[RPBE] Si dangling bond bonded to two Si atoms and one Ge atom near the interface of a HfO2/SiO2 gate stack on strained Si0.5Ge0.5(001), Si0.5Ge0.5 at the in-plane lattice constant of Si, 0.6 Å into the Si0.5Ge0.5 from interface 4, the lower (001) face of Si0.5Ge0.5 against SiO2, total charge 0, reaction: Si• + H2 → Si-H + H (remark: one path at one site in one model; the released atom ends up bonded, not free; the same calculation in HSE06 missed its lab check): energy of the reaction-path starting point relative to the neutral dangling bond and H2 at infinite separation = 0.62 eV, transition-state energy relative to the isolated neutral dangling bond and gas-phase H2 = 1.69 eV, energy of the separated products relative to the separated reactants = 1.52 eV
[HISS] a Ge dangling bond (backed by three Si) near the interface of SiO2 on relaxed Si0.75Ge0.25(001), 0.5 Å into the Si0.75Ge0.25 from interface 2, total charge 0, reaction: Ge• + H2 → Ge-H + H (remark: one path at one site in one model; the released atom ends up bonded, not free; the reactants have a lower arrangement; the same calculation in HSE06 missed its lab check): energy of the reaction-path starting point relative to the neutral dangling bond and H2 at infinite separation = 0.80 eV